germanium atom hopping via Si⁰–C–CH2, with carbon in place of Si⁺ and CH2 in place of oxygen, in model A of the +0.2%-strained Si(110)–SiO2 interface (entry no. 46, Si–Si distance 2.36 Å, Si–O–Si angle 146°) by HSE06 -> reaction energy ΔE for the diffusion step -0.526 eV, hopping barrier 1.96 eV
a Σ19(331) grain boundary in Co with C for its roomy atom by r2SCAN (our DFT code) -> RA product 0.7343 fΩ m²
Σ17(530) GB in Cu with O occupying interstitial position 1 by r2SCAN (CP2K, on a learned potential's structure) -> RA product 0.473 fΩ m²
a Σ3(112) grain boundary in Ir by PET-MAD (a learned potential) -> GB energy 0.843 J/m^2, excess volume per unit area 0.202 angstrom
S-doped Ru (10-13) GB (second structure, tight-site substitution) by PET-MAD (a learned potential) -> grain boundary segregation energy per defect -1.15 eV, GB energy 0.0913 J/m^2, excess volume per unit area 0.625 angstrom
oxygen on W(110), after 1000 L of O2 at 250 K by kinetic Monte Carlo on PET-MAD (a learned potential) -> Θ(O) 0.76 ML
oxygen on Ac(111) at +2% strain by PET-MAD (a learned potential) -> O adatom adsorption energy (1/4 ML) -6.85 eV, O adsorption energy (θ = 1/4 → 1/2 ML) -6.49 eV, adsorption energy E_ads of the O added between 1/2 and 1 ML -6.61 eV, frequency of the oxygen vibration normal to the surface at 1/4 ML coverage 275 1/cm
a Σ3(112) grain boundary in Cu with C in hole 1 and C in hole 2 by LDA (Quantum ESPRESSO, on a learned potential's structure) -> grain boundary segregation energy per defect -0.303 eV, GB energy 0.0943 J/m^2